First-principles data

Task: estimate the HSE06 result for Cs2NiRhS4 (space group P2/m) (3 + 3 superlattice).
Answer: average volume per atom 22 Å³/atom

Task: estimate the PBEsol result for LaCoGa<sub>2</sub>Bi (space group P4/mmm, #123).
Answer: average volume per atom 22 Å³/atom